Computed values

tetragonal Mn<sub>5</sub>Sb<sub>4</sub> [I4/m] by r²SCAN → average Bader volume of Mn 14.0 Å³, average Bader volume of Sb 33.0 Å³
Ac2OS2 [P21/c] by r²SCAN → average Bader volume of Ac 23.9 Å³, average Bader volume of O 14.6 Å³, average Bader volume of S 31.8 Å³
hexagonal LaNi<sub>4</sub>Al [P-6m2] by r²SCAN → average Bader volume of La 20.2 Å³, average Bader volume of Ni 15.1 Å³, average Bader volume of Al 7.9 Å³
tetragonal Hf<sub>4</sub>ZrZn [P4/mmm] by r²SCAN → average Bader volume of Hf 21.1 Å³, average Bader volume of Zr 22.3 Å³, average Bader volume of Zn 20.0 Å³
rhombohedral Ta<sub>2</sub>PtC [R-3m] by r²SCAN → average Bader volume of Ta 12.3 Å³, average Bader volume of Pt 21.2 Å³, average Bader volume of C 10.8 Å³
orthorhombic Ti<sub>4</sub>MoNi<sub>3</sub> [Pmmm] by r²SCAN → average Bader volume of Ti 10.2 Å³, average Bader volume of Mo 19.9 Å³, average Bader volume of Ni 16.9 Å³
monoclinic TiAsSe<sub>4</sub> [C2/m] by r2SCAN+rVV10 → average Bader volume of Ti 9.6 Å³, average Bader volume of As 15.6 Å³, average Bader volume of Se 28.1 Å³
monoclinic CaMg<sub>3</sub>Ga [P2<sub>1</sub>/m] by r²SCAN → average Bader volume of Ca 17.9 Å³, average Bader volume of Mg 17.9 Å³, average Bader volume of Ga 51.6 Å³
orthorhombic Ni<sub>14</sub>CuSn [Amm2] by r²SCAN → average Bader volume of Ni 11.0 Å³, average Bader volume of Cu 10.9 Å³, average Bader volume of Sn 14.0 Å³
LaAu9Bi2 [R-3m] by r²SCAN → average Bader volume of La 22.2 Å³, average Bader volume of Au 20.4 Å³, average Bader volume of Bi 25.2 Å³
tetragonal Sr<sub>2</sub>RhPt<sub>3</sub>Bi<sub>4</sub> [P-4m2] by r2SCAN+rVV10 → average Bader volume of Sr 20.2 Å³, average Bader volume of Rh 23.3 Å³, average Bader volume of Pt 27.5 Å³, average Bader volume of Bi 25.9 Å³
C6H3N5 [P21/c] by r2SCAN+rVV10 → average Bader volume of C 10.0 Å³, average Bader volume of H 5.7 Å³, average Bader volume of N 14.9 Å³
MgZrPtZn [F-43m] by r²SCAN → average Bader volume of Mg 5.5 Å³, average Bader volume of Zr 14.2 Å³, average Bader volume of Pt 30.1 Å³, average Bader volume of Zn 18.9 Å³
monoclinic CePmCl<sub>5</sub> [P2<sub>1</sub>/m] by r2SCAN+U → average Bader volume of Ce 21.5 Å³, average Bader volume of Pm 19.4 Å³, average Bader volume of Cl 29.2 Å³
tetragonal YAgGa<sub>6</sub> [P4/mmm] by r²SCAN → average Bader volume of Y 18.0 Å³, average Bader volume of Ag 19.2 Å³, average Bader volume of Ga 19.3 Å³
orthorhombic Sc<sub>6</sub>Ir<sub>5</sub>Ga [Immm] by r²SCAN → average Bader volume of Sc 9.8 Å³, average Bader volume of Ir 24.9 Å³, average Bader volume of Ga 19.4 Å³
V5NiRu6 [Immm] by r²SCAN → average Bader volume of V 9.1 Å³, average Bader volume of Ni 11.3 Å³, average Bader volume of Ru 16.9 Å³
Ca3Ga2As4 [C2/c] by r²SCAN → average Bader volume of Ca 14.7 Å³, average Bader volume of Ga 16.1 Å³, average Bader volume of As 35.5 Å³
hexagonal Pd<sub>2</sub>CuZn<sub>6</sub> [P6/mmm] by r²SCAN → average Bader volume of Pd 16.9 Å³, average Bader volume of Cu 13.8 Å³, average Bader volume of Zn 12.6 Å³
SrCaAu4Sn2 [R-3m] by r²SCAN → average Bader volume of Sr 18.2 Å³, average Bader volume of Ca 12.2 Å³, average Bader volume of Au 26.9 Å³, average Bader volume of Sn 23.4 Å³
NdCuOTe [P4/nmm] by r²SCAN → average Bader volume of Nd 18.1 Å³, average Bader volume of Cu 14.6 Å³, average Bader volume of O 13.5 Å³, average Bader volume of Te 33.2 Å³
orthorhombic W<sub>3</sub>Al [Cmcm] by r²SCAN → average Bader volume of W 18.3 Å³, average Bader volume of Al 7.4 Å³
K2NiTeO6 [R3] by r2SCAN+U → average Bader volume of K 17.9 Å³, average Bader volume of Ni 7.0 Å³, average Bader volume of Te 8.9 Å³, average Bader volume of O 14.4 Å³
triclinic C<sub>14</sub>H<sub>12</sub>N<sub>2</sub>O<sub>3</sub> [P-1] by r2SCAN+rVV10 → average Bader volume of C 9.4 Å³, average Bader volume of H 5.4 Å³, average Bader volume of O 15.9 Å³, average Bader volume of N 14.0 Å³